Task: estimate the r²SCAN result for tetragonal SrFe2As2 (strontium iron arsenide) (I4/mmm, no. 139).
Answer: interband ε2 (3 eV) 9.3 and interband ε2 (5 eV) 9.5